First-principles data

Crystal; Symmetry; Functional; Formation energy per atom [eV atom⁻¹]
Cs3RhF6; C2/m; DFT (PBEsol); -2.34
LaAlHfO5; C2/c; MACE-MPA-0 (machine-learned potential); -3.43
RbAg₃Cl₆; Cmmm; PET-MAD-S 1.6 (machine-learned potential); -0.92
Nb₆ON₅; I4/mmm; DFT (PBEsol); -1.02